Simulation summary

Formula	Space group	Functional	avg. NN distance at the Ru site (8 neighbors) [Å]
Mo5 Ru3	C2/m	GGA-PBEsol	2.692